Calculated properties

r²SCAN+rVV10 with HSE06 band edges predicts that Se on As's site in InAsS3 (space group Cmc21) (in the growth that favours it most) (remark: further charges may be stable) has a formation energy with the Fermi level at midgap of 0.85 eV.
r²SCAN gives a (02-27) slab of barium indium oxide (Ba3In4O9) (space group R32) (BaIn2O3 (out of Ba3In4O7) termination above O, from the bulk band edges) an IP of 4.9 eV.